Simulation summary

When monoclinic IrBi4Br2 (C2/m, #12) is calculated with r²SCAN+rVV10, the states at the Fermi level is 0.069 per eV per atom. When tetragonal Sc5Co2Ge (I4/mcm, #140) is calculated with DFT (r2SCAN), the states at the Fermi level is 0.77 per eV per atom. When tetragonal Ta4Ru5In (P4/mmm, #123) is calculated with DFT (r2SCAN), the states at the Fermi level is 0.75 per eV per atom. When TiRhZn2 (F-43m) is calculated with DFT (r2SCAN), the states at the Fermi level is 0.73 per eV per atom. We ran DFT (r2SCAN) on orthorhombic NiPd14Zn (Amm2, #38) and found that its states at the Fermi level is 1.02 per eV per atom. We ran DFT (r2SCAN) on Cu3Zn13 (Amm2) and found that its states at the Fermi level is 0.19 per eV per atom. When orthorhombic BaAgAs2 (Cmcm, #63) is calculated with r²SCAN+rVV10, the states at the Fermi level is 0.32 per eV per atom. We ran DFT (r2SCAN) on Zr2PtGa3 (Fmmm) and found that its states at the Fermi level is 0.39 per eV per atom. When tetragonal VMnIr6 (P4/mmm, #123) is calculated with DFT (r2SCAN), the states at the Fermi level is 0.74 per eV per atom. When orthorhombic TaV6W5 (Immm, #71) is calculated with DFT (r2SCAN), the states at the Fermi level is 0.98 per eV per atom. We ran DFT (r2SCAN) on monoclinic Sc6AsSe2S3 (C2/m, #12) and found that its states at the Fermi level is 0.44 per eV per atom. We ran DFT (r2SCAN) on tetragonal Mg5Ga4Ge (P4/mmm, #123) and found that its states at the Fermi level is 0.32 per eV per atom. When rhombohedral Y3Ni8Ag (R3m, #160) is calculated with DFT (r2SCAN), the states at the Fermi level is 0.67 per eV per atom. We ran DFT (r2SCAN) on orthorhombic HfTi6In5 (Immm, #71) and found that its states at the Fermi level is 0.66 per eV per atom. When Zr3NbAl8 (R3m) is calculated with DFT (r2SCAN), the states at the Fermi level is 0.41 per eV per atom. We ran DFT (r2SCAN) on tetragonal Mn2CoRu (P4/mmm, #123) and found that its states at the Fermi level is 0.58 per eV per atom. When tetragonal TiIrPdZn (I-4m2, #119) is calculated with DFT (r2SCAN), the states at the Fermi level is 0.32 per eV per atom. We ran DFT (r2SCAN) on tetragonal Fe2CoB2 (P4/mbm, #127) and found that its states at the Fermi level is 0.51 per eV per atom. We ran DFT (r2SCAN) on NbMnNiIr (Pmmm) and found that its states at the Fermi level is 0.60 per eV per atom. We ran DFT (r2SCAN) on hexagonal Ba3Zn2Ga4 (P-6m2, #187) and found that its states at the Fermi level is 0.45 per eV per atom. When orthorhombic Cm3P2S (Immm, #71) is calculated with DFT (r2SCAN), the states at the Fermi level is 0.27 per eV per atom. When Zr4GaC2As (P-6m2) is calculated with DFT (r2SCAN), the states at the Fermi level is 0.42 per eV per atom. We ran DFT (r2SCAN) on tetragonal In5Al (P4/mmm, #123) and found that its states at the Fermi level is 0.42 per eV per atom. We ran DFT (r2SCAN) on hexagonal Cu3Zn4 (P6_3/m, #176) and found that its states at the Fermi level is 0.26 per eV per atom.